Simulation summary

We ran DFT-PBE on SrLi4CTe (space group R3m) and found that its ρ is 3.334 g/cm³, its mean nearest-neighbor separation is 2.442 angstrom, its lattice constant a is 4.255 angstrom, its unit cell dimension c is 24.30 angstrom and its average distance from the Li site to its first coordination shell is 2.800 angstrom.